When neutral N_i in AlB2-type zirconium boride (24-site supercell, μ_B at the B-rich limit) is calculated with DFT (PBEsol), the defect formation enthalpy ΔH_f is 3.39 eV.
We ran DFT (LDA) on the (11-20) surface of InAlAsSb (R3m) (6.4 Å film) and found that its conduction band minimum below the vacuum level is 5.02 eV.
When LiGaSe2 (R3m) is calculated with DFT (PBEsol) (remark: doubtful: it includes the strain energy of another functional's geometry), the E_form is -0.77 eV atom⁻¹.
When intermetallic WCu (#67) is calculated with DFT (LDA), the density of states at the Fermi level is 0.528 states/eV per atom.
When Ba2MnO3 (barium manganese oxide) (#15) is calculated with DFT (PBE) (remark: not the ground state), the calculated energy band gap is 0.71 eV.
When a (11-20) slab of Al2CS (#160) (t_film = 10.4 Å) is calculated with r²SCAN+D3(BJ) (remark: doubtful: it includes the strain energy of another functional's geometry), the surface formation energy is 1.45 J m⁻².
When a two-dimensional (2D) nanosheet of Bi4Sb2Te9 (#12) (2-layer slab) is calculated with PBE+D3(BJ), the energy of cleavage is 0.45 J m⁻².
When neutral V_W (site 3 of 3) in W3MoN4 (tungsten molybdenum nitride) (#156) (32-site supercell) is calculated with WC, the electronic DOS in a window of about ±0.4 eV centered on the Fermi energy is 0.602 states/eV per atom.
When BiInSb4Te9 (#8) is calculated with PET-MAD-S 1.6+D3(BJ) (machine-learned potential), the softest optical mode frequency at q = 0 (negative if unstable) is 37.08 1/cm.
We ran PET-OMat-S (machine-learned potential) on Mo2AsP (#26) and found that its volume is 15.6 Å³ per atom.
We ran DFT (LDA) on a (001) film of BaCl2 (about 9 Å thick, with I for the outermost Cl) and found that its calculated energy band gap is 4.13 eV.
We ran SCAN on VMoW2O10 (vanadium molybdenum tungsten oxide) (#8) (remark: doubtful: it includes the strain energy of another functional's geometry) and found that its enthalpy of mixing ΔH_mix from the Amm2 end members MoWO5 and VWO5 is -27.25 meV atom⁻¹.
We ran DFT (PBE) on SnSiGe2 (#115) and found that its electronic DOS in a window of about ±0.4 eV centered on the Fermi energy is 0.061 states/eV per atom and its enthalpy of mixing ΔH_mix from the F-43m end members SiGe and SnGe is 47.95 meV atom⁻¹.
We ran MACE-MPA-0 (machine-learned potential) on a (11-20) slab of MgCdZn2O4 (magnesium cadmium zinc oxide) (#156) (t_film = 8.3 Å) and found that its surface formation energy is 0.82 J m⁻².
We ran DFT (PBEsol) on a (0 0 1) slab of diiron arsenide (Fe2As) (#129) (t_film = 17.3 Å) and found that its surface formation energy is 1.04 J m⁻².
When LuScSi2O7 (#5) is calculated with r²SCAN+rVV10, the calculated max. energy gap near E_F is 5.257 eV and the calculated E_LUMO − E_HOMO is 5.257 eV.